Computed values

Compound & Space group & System & Theory & Remark & Surface energy γ [J/m²] \\
\hline
AgInZrTe3 & P21/m & (010) surface, 8.2 Å film & LDA & doubtful: it includes the strain energy of another functional's geometry & 0.53 \\
WRu3Si2 (101) surface & P4/mmm, No. 123 & 11.0 Å film & rev-vdW-DF2 & doubtful: it includes the strain energy of another functional's geometry & 3.02 \\
K5AuI4 & I4/mmm & (100) surface, 9.8 Å film & LDA & doubtful: it includes the strain energy of another functional's geometry & 0.26 \\
CrFeSi & F-43m & (110) surface, 9.4 Å film & HSE06 & doubtful: it includes the strain energy of another functional's geometry & 3.10 \\
LaRu2SiAs (100) surface & I4mm, No. 107 & 6.3 Å film & SG4 & doubtful: it includes the strain energy of another functional's geometry & 2.10 \\
Cs2ZrCl4Br2 (110) surface & C2/m, No. 12 & 12.7 Å film & HSEsol & doubtful: it includes the strain energy of another functional's geometry & 0.10 \\
Rb2CaCl2I2 (100) surface & I4/mmm, No. 139 & 5.3 Å film & HSE06 & - & 0.16 \\
CaTl2I4 & C2/m & (100) surface, 19.6 Å film & HSE06 & doubtful: it includes the strain energy of another functional's geometry & 0.04 \\